Simulation summary

r²SCAN gives tetragonal Ni10Pd2Sn3Te2 [I4mm] an atomic volume of 15 Å^3/atom.
r²SCAN gives tetragonal Ge5Rh4 [P-4c2] a ΔE_f of -0.5 eV atom⁻¹.
GGA-PBE predicts that tetragonal Fe2Si2Th [I4/mmm] (spin-restricted) has a ΔE_f of -0.7 eV atom⁻¹.
r²SCAN gives Ag2ZrF6 [Pmn21] a computed energy band gap of 2.7 eV.
Our DFT code (PBEsol) gives Ge: germanium with 1 B, 1 Sn and 2 H added, and 3 Ge removed, in charge state −1, structure 3018ac an E − E_initial of 0.73 eV.
VASP (PBEsol) predicts that WS2 with 10^15.8 titanium dopant atoms per cubic centimetre, synthesized at 1100 °C with the anion share set to 0.7 (remark: an upper limit) has a compensating charge density (log10 of the value in cm⁻³) of 12.
rev-vdW-DF2 gives tetragonal Br2Li2OTl2 [I4/mmm] a mass density of 6.20 g/cm3.
GGA-PBEsol gives 2H-GaN with a thickness of 40 µm and a doping density of 1 × 10¹⁶ cm⁻³ an energy of formation from the binary constituents of 0.0 meV atom⁻¹.
RPBE predicts that a (102)-oriented surface of tetragonal LiPbSbTh [P4/nmm] has a nitrogen adsorption energy calculated with the RPBE functional of -1.72 eV.
VASP (r2SCAN) gives GaAs:Ge ([Ge] = 1×10¹³ cm⁻³, ε = +0.3%) a dopant ionization energy of 28.2 meV, an rms radius r_rms of 3.53 nm and a freeze-out temperature T_f of 36.0 K.
GGA-PBEsol gives a 0.8-µm-thick (GeSi)(Si) layer doped at 2 × 10¹⁵ cm⁻³ an energy of formation from the binary constituents of 7.9 meV atom⁻¹.
r²SCAN gives MnP-type WP [Pnma] (no spin) a ΔE_f of -0.4 eV atom⁻¹.
r²SCAN gives a H interstitial (H_i) in tetragonal Al2GeSiTc2 [P4mm] a binding energy of a single interstitial H atom of -1.13 eV, a ΔV on adding one H atom of 3.0 Å^3 and a change in total magnetic moment of the cell on adding one H atom of 0.00 Bohr magnetons.
r2SCAN+rVV10 gives cubic Hf2ReTi [Fm-3m] a maximum local magnetic moment of 1.31 Bohr magnetons, a net magnetization of 0.35 T, a magnitude of the spin polarization at the Fermi level of 43 % and an energy change from FM to the most stable non-FM ordering of 93 meV per magnetic atom.
r²SCAN predicts that trigonal AlCl2O6P2Rb [P-3m1] has an atomic volume of 18 Å^3/atom.
r2SCAN+rVV10 gives monoclinic F8SnTh [Pm] a ΔE_f of -3.5 eV atom⁻¹.